* W6SnPb in Pm-3: r2SCAN+rVV10 density of states within about 0.2 eV of the Fermi level 0.513 states/eV per atom
* MgFePd6 in P4/mmm, +2% biaxial strain in the (001) plane: MVS density of states within about 0.2 eV of the Fermi level 0.779 states/eV per atom, spin polarisation near the Fermi level -30.28 %, largest spin moment on one atom 3.487 μB
* HfTi3MoC5 in R3m: DFT-PBEsol density of states within about 0.2 eV of the Fermi level 0.272 states/eV per atom
* SrMnPb in P4/nmm: HISS (remark: not the ground state) density of states within about 0.2 eV of the Fermi level 0.163 states/eV per atom, spin polarisation near the Fermi level -36.84 %, largest spin moment on one atom 4.641 μB